Crystal	Symmetry	System	Method	Remark	Lattice contribution to the thermal conductivity [W/m-K]	k_L (no isotope scattering) [W/m-K]	Lattice thermal conductivity of a polycrystal with 100 nm grains [W/m-K]	Phononic thermal diffusivity [mm²/s]	Volumetric heat capacity at constant volume [MJ/(m³ K)]	Heat-capacity-weighted anharmonic linewidth (% of frequency)
CuGaTeSe	R3m	300 K	r2SCAN+rVV10	metallic, and in good metals electrons carry most of the heat; the lattice part leaves out scattering by electrons, so may be too high	6.6	6.7	3.9	4.1	1.61	2.0